formula  symmetry  functional  remark  mixing energy relative to SiO2 and SnO2 in the P63/mmc structure [meV atom⁻¹]
O4SiSn  P63mc  DFT (LDA)  doubtful: it includes the strain energy of another functional's geometry  16.73